Computed values

Re4ZrY (space group P63mc, hexagonal) by DFT (r2SCAN) → heat of formation -0.3 eV atom⁻¹
Sn3Ni4Zr4Sb (space group P-43m, cubic) by DFT (r2SCAN) → heat of formation -0.8 eV atom⁻¹
HgTb6Se4 (space group Cmcm, orthorhombic) by r2SCAN+rVV10 → heat of formation -1.6 eV atom⁻¹
Sr4Ba2C9 (space group C2/m, monoclinic) by DFT (r2SCAN) → heat of formation -0.2 eV atom⁻¹